crystal	space group	theory	interband ε_2 at 3 eV	interband ε_2 at 5 eV
Sc4ZrAl5	#123	r²SCAN	13	4.8